OFR2 gives Ag25Ge2 (space group Immm) (close pair) (remark: doubtful: it includes the strain energy of another functional's geometry) an energy change ΔE on forming the pair from isolated defects of -0.006 eV. r2SCAN+rVV10 predicts that the Ni₃Ti₅(110) surface (space group No. 123) (thickness t = 4.2 Å) has a density of electronic states g(E) within roughly 0.2 eV on either side of the Fermi level of 1.020 states/eV per atom.